First-principles data

a-InGaZnO (In:Ga:Zn = 2:1:2), O atom (bonded to 2 In and 1 Zn; 3.92 Å from the defect) at interstitial H (charge -1; as H on metal; nearest metals Zn at 1.6 Å, In at 2.0 Å, Zn at 2.8 Å, Zn at 3.5 Å and Zn at 3.6 Å)
functional: HSE06 on r2SCAN geometries
remark: such values missed their lab check; a learned potential made the glass; usually not the lowest form at this charge
quadrupole coupling C_Q of ¹⁷O: 5.66 MHz